First-principles data

HISS predicts that a-InGaZnO (In:Ga:Zn = 3:1:1) with one O atom replaced by N (at an O site originally bonded to Zn at 1.91 Å, Zn at 1.94 Å, In at 2.10 Å) (remark: a learned potential made the glass; not checked against measurements, and a related check on crystals missed; one site in one model; may include the glass's own relaxation; includes a lasting rearrangement of the glass) has a (+1/-1) defect level below the bottom of the conduction band of 1.04 eV and a (+1/-1) defect level above the top of the valence band of 2.08 eV.
r2SCAN+rVV10 + SOC gives a V_Se+V_Se pair on adjacent sites of one surface sublayer in unsupported monolayer 1T-HfSe$_2$ (remark: a shallow level, mostly set by the cell's size; depends on the cell's size; such values missed their lab check) a (+1/0) defect level above the top of the valence band of 0.59 eV, a (+1/0) defect level below the bottom of the conduction band of 0.19 eV and a (+1/0) charge transition level relative to the vacuum level of -5.13 eV.
rev-vdW-DF2 gives surface-bound PtF$_3$ on PtSi (011) in the b < a < c axis setting, Si-terminated (remark: some starts fell apart, so it may be short-lived) a ΔZPE of adsorption of 0.03 eV, a net Bader charge of the adsorbate of -1.60 e, a Δφ on adsorption at 1.58 nm² per adsorbate of 0.79 eV and a highest-frequency harmonic mode of the adsorbate of 543 cm^-1.
r2SCAN meta-GGA gives a near-interface Si dangling bond with two C and one N back-bonds at nitrided SiO$_2$ on 4H-SiC(11-20) (0.7 Å into the 4H-SiC from interface 2, Fermi level at the VBM of 4H-SiC, against H2 molecules) (remark: one site in one model; not checked against measurements) a formation energy in charge state +1, referenced to the H-passivated site of 0.67 eV, a formation energy in charge state 0, referenced to the H-passivated site of 1.60 eV and a formation energy in charge state -1, referenced to the H-passivated site of 3.98 eV.
rev-vdW-DF2 gives Mo in place of one Si atom in the top plane of the Si-terminated NiSi2(111) surface (Mo relaxes off the site) (remark: this method missed its lab check on pure metals) an E$_{sub}$ (Mo replacing Si, solid Mo and Si as references) of 0.53 eV and a seg. energy (ref. like site at depth 4.6 Å, negative favors this site) of -0.30 eV.
HSE06 on r2SCAN geometries gives an O atom (neighbours Ga at 1.81 Å (which has 3 O), Ga at 1.88 Å (5 O), In at 2.12 Å (5 O); 2.1 Å from the defect) at an O vacancy holding one H (charge -1; as H on metal; the missing O was bonded to 1 In, 2 Ga and 1 Zn; nearest metals Ga at 1.3 Å, In at 1.7 Å, Zn at 2.7 Å, Ga at 3.1 Å and Zn at 3.3 Å) in amorphous In-Ga-Zn oxide (In:Ga:Zn = 2:1:3) (remark: such values missed their lab check; a learned potential made the glass; metals trap two of the electrons, and in HSE06 such forms are almost never as stable as charge +1) a ¹⁷O quadrupolar coupling constant C_Q of 5.26 MHz and a quadrupolar asymmetry parameter η$_Q$ of 0.28.
rev-vdW-DF2//r2SCAN+rVV10 predicts that the ligand transfer F* + AlCl(CH3)2 → Cl* + AlF(CH3)2, which hands Cl to a top Al atom (originally bonded to 2 O and 2 F) on fluorinated α-Al2O3(0001), with 10.2 F per nm² (1.37 nm² cell) (remark: r2SCAN+rVV10 missed its lab check on barriers; a higher saddle may lie on the way; a lower path may exist; the starting site has a lower form) has an intrinsic barrier from the adsorbed state of 0.14 eV, a transition-state energy vs. reactants at infinite separation of -1.41 eV, a transition-state energy relative to the adsorbed products of 0.30 eV and an E$_a$,overall (largest rise from any state to a later one, incl. desorption) of 1.68 eV.
scalar-relativistic PBE0 predicts that the zinc–tin neutral-atom pair in isolation (lowest electronic state found, relative to the separate atoms) (remark: not checked against measurements) has an interatomic potential energy U(r) at r = 0.3 Å of 9239.6 eV, an interatomic potential energy U(r) at r = 0.35 Å of 6194.5 eV, an interatomic potential energy U(r) at r = 0.4 Å of 4346.4 eV, an interatomic potential energy U(r) at r = 0.45 Å of 3108.4 eV, an interatomic potential energy U(r) at r = 0.5 Å of 2210.4 eV and an interatomic potential energy U(r) at r = 0.6 Å of 1188.7 eV.
r2SCAN+rVV10 predicts that O-deficient, In-doped monoclinic ZrO$_2$ (P21/c), 6.25% of cation sites holding In and 1.56% of O sites empty for charge neutrality (clamped to the polar phase's (111) plane at +2% biaxial strain, in its own lowest orientation, one quasi-random Zr30In2O63 cell) has an average Bader charge of In of 1.99 e, an average Bader charge of Zr of 2.68 e and an average Bader charge of O of -1.34 e.
transition-state theory on r2SCAN+rVV10 gives the reaction O-H* + SiMe3Cl → O-SiMe3* + HCl (first ligand exchange) on α-cristobalite SiO$_2$(101) with single silanols (one OH per surface Si) at 4.9 per nm² (1.63 nm² cell) (remark: this method missed its lab check on barriers) a lg(k/s⁻¹), adsorbed state → TS, at 300 °C of 2.5 and a lg(k/s⁻¹), adsorbed state → TS, at 400 °C of 3.9.
RPBE predicts that the tungsten–oxygen complex (WMo–OS) in 2H-MoS$_2$ (2H polytype, at the measured lattice, charge 0, Cs symmetry, local vibrational mode: the 2nd highest of 3) (remark: may lie within the host's longitudinal optical band) has a ν$_{harm}$ of 478 cm^-1.
rev-vdW-DF2 gives SiO on Si-precovered Ru(0001) (15.7 Si/nm²) (1.02 nm² cell) (remark: this method missed its lab check on clean surfaces; the layer is metastable) an adsorption energy ΔE$_{ads}$ (exothermic negative) of -2.70 eV and a weakening of adsorption relative to the clean surface (positive if weaker) of 0.09 eV.
r2SCAN meta-GGA gives an In atom (neighbours O at 2.05, 2.15, 2.16 and 2.18 Å; H at 1.84 Å; nearest metal In at 3.21 Å; 1.84 Å from the defect) at interstitial H (charge -1; as H on metal; nearest metals In at 1.8 Å, In at 1.9 Å, Ga at 3.1 Å, Ga at 3.3 Å and In at 3.3 Å) in amorphous In-Ga-Zn oxide (In:Ga:Zn = 10:1:1) (remark: such values missed their lab check, which had only other elements; a learned potential made the glass; usually not the lowest form at this charge; includes a lasting rearrangement of the glass) a ¹¹⁵In C_Q of 208 MHz and a quadrupolar asymmetry parameter η$_Q$ of 0.80.
RPBE//rev-vdW-DF2 predicts that IrF6 (Pnma) (remark: not checked against measurements; open d shells are described poorly without a U) has a formation free energy at 200 °C including harmonic vibrational contributions, with solid Ir and F$_2$ gas at 1 bar as reference states of -1.101 eV atom⁻¹, a formation free energy at 300 °C including harmonic vibrational contributions, with solid Ir and F$_2$ gas at 1 bar as reference states of -1.038 eV atom⁻¹ and a formation free energy at 400 °C including harmonic vibrational contributions, with solid Ir and F$_2$ gas at 1 bar as reference states of -0.976 eV atom⁻¹.
RPBE//r2SCAN+rVV10 gives the reaction OH* + aniline → NHPh* + H2O (surface group's replacement) on wurtzite ZnO(0001) with a bridging hydroxyl coverage of 5.6 OH/nm² (1.08 nm² cell) (remark: not checked against measurements; the polar slab has an unscreened field; the product isn't quite the equation's) an energy change on going from the separated reactants to the separated products of 0.89 eV, an E(adsorbed products) − E(separated reactants), before desorption of -0.07 eV and a desorption energy of the gaseous product of 0.96 eV.
r2SCAN+rVV10 predicts that an O atom (in Br2HHfO; bonded to H and Hf) of the adsorbed product of the step O-HfBr3* + H2O → O-HfBr2(OH)* + HBr (earlier: HfBr4 binds at O-H and loses Br as HBr) on hydroxylated (-111) face of monoclinic-phase HfO$_2$ bearing 2.3 terminal and 2.3 bridging OH groups per square nanometer (coverage 0.76 per nm²) (remark: the product may have lower forms) has a length of the O–H bond of 0.95 angstrom, a length of the O–Hf bond of 1.91 angstrom and a vertical offset Δz from the highest non-H atom of the pre-adsorption surface of 2.4 angstrom.
B2GP-PLYP-D3(BJ)//ωB97X-D3(BJ) gives the gas-phase ion-pair formation e⁻ + GeEt3Cl → GeEt3⁺ + Cl⁻ + e⁻ (remark: not checked against measurements) an E$_{th}$ (thermochemical, 0 K) of 7.03 eV.
LAK on r2SCAN geometries predicts that an O atom (bonded to 1 Ga and 2 Zn; 3.96 Å from the defect) at an O vacancy holding one H (charge +1; as H on metal; the missing O was bonded to 2 Ga and 1 Zn; nearest metals Zn at 2.0 Å, Ga at 2.5 Å, Ga at 3.3 Å, In at 3.6 Å and In at 3.7 Å) in low-density amorphous InGaZnO$_4$ (4.75 g/cm³) (remark: such values missed their lab check; a learned potential made the glass; includes a lasting rearrangement of the glass) has a ¹⁷O quadrupolar coupling constant C_Q of 4.51 MHz.
LAK on r2SCAN geometries gives an O atom (bonded to 2 In and 2 Zn; 2.97 Å from the defect) at interstitial H (charge -1; as a hydroxyl; nearest metals Zn at 2.3 Å, Zn at 2.5 Å, In at 2.6 Å, In at 2.6 Å and In at 2.9 Å) in amorphous In-Ga-Zn oxide (In:Ga:Zn = 3:1:2) (remark: such values missed their lab check; a learned potential made the glass; it may ionize in a larger cell; metals trap two of the electrons, and in HSE06 such forms are almost never as stable as charge +1; the sign means little, as η is near 1) a ¹⁷O quadrupolar coupling constant C_Q of -2.37 MHz.
ωB97M-V//ωB97X-D3(BJ) predicts that gaseous RhF(OH)⁻ (triplet, anion of: fluoro(hydroxo)rhodium) (remark: the singlet is spin-contaminated, so the true gap is probably about twice this) has a singlet energy relative to the triplet (without ZPE) of 0.36 eV.
ωB97M-V/SMD//B3LYP-D4 gives the second intermediate in the aqueous cleavage of the Si-N bond of Si(NH2)3-NH2 (a cluster model of silicon nitride) by F⁻ with NH4⁺ (3 further explicit waters, etchant at 1 mol/L, its parts already together, associative path; at this point: adduct) a Wiberg bond order between the central Si and the leaving N of 0.42, an IAO charge on the central Si atom of 1.77 e, a leaving-nitrogen IAO charge of -0.79 e and a WBI(Si–F, new bond) of 0.48.
HSE06 hybrid DFT predicts that SH-substituted 1T-PtSe$_2$ single layer, SH on the Se sublattice, free-standing (remark: such values missed their lab check) has a (+1/0) defect level above the top of the valence band of 0.97 eV, a (+1/0) defect level below the bottom of the conduction band of 1.01 eV, a (+1/0) charge transition level relative to the vacuum level of -5.16 eV, a (0/-1) defect level above the top of the valence band of 1.57 eV, a (0/-1) defect level below the bottom of the conduction band of 0.41 eV and a (0/-1) charge transition level relative to the vacuum level of -4.57 eV.
r2SCAN+rVV10//rev-vdW-DF2 gives Ni(CH$_2$CHCH$_2$)$_2$* on Ni/Si-terminated NiSi(111) (remark: the same calculation in rev-vdW-DF2 missed its lab check) an adsorption energy ΔE$_{ads}$ (exothermic negative) of -3.56 eV and a formation energy E$_f$ with respect to solid nickel and gaseous CH$_4$ and H$_2$ of 4.51 eV.
transition-state theory with Eckart tunneling on PBE0-D3(BJ)//ωB97X-D3(BJ) predicts that the reaction ZrCl$_4$(g) + Si$_2$H$_6$(g) → Zr(SiH$_3$)Cl$_3$(g) + SiH$_3$Cl(g) (remark: not checked against measurements) has a log10 rate constant (cm3 molecule-1 s-1, 100 °C, high-P limit) of -33.6, a log10 rate constant (cm3 molecule-1 s-1, 200 °C, high-P limit) of -29.5, a log10 rate constant (cm3 molecule-1 s-1, 300 °C, high-P limit) of -26.8 and a log10 rate constant (cm3 molecule-1 s-1, 400 °C, high-P limit) of -24.9.